| compound | system | functional | remark | s-orbital spin population in the atom's PAW sphere [electrons] | on-site p spin magnetisation within the PAW radius [electrons] |
|---|---|---|---|---|---|
| InGaZnO4 (amorphous) | O atom (neighbours Ga at 1.81 Å (which has 3 O), Zn at 2.06 Å (4 O), In at 2.19 Å (5 O); 2.81 Å from the defect) at an O vacancy (charge +1; the missing O was bonded to 1 In, 1 Ga and 2 Zn; nearest metals Ga at 1.8 Å, Zn at 2.1 Å, Zn at 2.1 Å, In at 2.7 Å and In at 3.2 Å) | LAK on r2SCAN geometries | a learned potential made the glass; this form is never the stable one in HSE06 | 0.006 | 0.085 |